Calculated properties

Compound  Space group  System  Method  Theoretical E_gap [eV]
HfZrO4  P-4m2  -0.8% uniaxial strain along [110]  TASK  5.5